Crystal, System, Method, Remark, Indium 3d core-level binding energy minus its mean value in the film without defects [eV]
a-InGaZnO4 (cooling rate 270 K/ps), "In atom (with a share of the trapped electrons; neighbours O at 2.08, 2.11 and 2.21 Å; nearest metal Ga at 2.74 Å; 1.24 Å from the defect) at an O vacancy (charge 0; the missing O was bonded to 1 In, 2 Ga and 1 Zn; nearest metals In at 1.2 Å, Ga at 1.7 Å, Ga at 2.3 Å, Zn at 2.6 Å and In at 3.6 Å)", r²SCAN ΔSCF, not checked against measurements; a learned potential made the glass, -0.18